Calculated properties

crystal & symmetry & method & volume [Å³ per atom] \\
\hline
Pd₅SnSe₂ & I4/mmm & rVV10 & 19.0 \\